First-principles data

According to r2SCAN, La2FeTiAsN3 (P4/nmm) has a largest atomic moment of 2.87 μB, a magnetisation of 0.00 T and a lead of parallel spins over the best other order of -300 meV per magnetic atom.